Computed values

At the RPBE//rev-vdW-DF2 level, N2O on CH2CHCH2-precovered Mo(110) (2.7 CH2CHCH2/nm²) (lateral cell area: 1.12 nm²) (remark: the same calculation in rev-vdW-DF2 missed its lab check on clean surfaces; an adsorbed state may be short-lived; it may split as it lands) shows an adsorption energy (negative values indicate binding) of -1.97 eV.